Simulation summary

A Ga atom (bonded to 4 O; 3.15 Å from the defect) at interstitial H (charge -1; as H on metal; nearest metals Zn at 1.8 Å, In at 2.0 Å, Ga at 2.8 Å, Ga at 3.1 Å and In at 3.2 Å) in amorphous InGaZnO4 was studied in r2SCAN (remark: not checked against measurements; a learned potential made the glass; usually not the lowest form at this charge; without the cell's charged background, about 0.2 eV higher per unit of positive charge; with the core hole its sign may differ), where its Ga 1s XPS binding energy shift (initial-state approximation) referenced to the mean of all Ga sites in the defect-free film equals -0.04 eV and its initial-state contribution to the Ga 1s binding energy shift, referenced to the same atom with no defect present equals 0.14 eV.